Compound; System; Theory; d_Cl-Hf [Å]; Adsorbate–surface Cl–Cu bond length [Å]; Perpendicular height above the outermost heavy atom of the adsorbate-free substrate [Å]
adsorbate-free Cu (100) facet; "Cl atom (bonded to Hf, and to Cu of the surface; one of 4 alike) of intact adsorbed HfCl4, adsorbed at a surface density of 0.99 × 10¹⁴ per cm²"; r2SCAN+rVV10; 2.45; 2.42; 2.5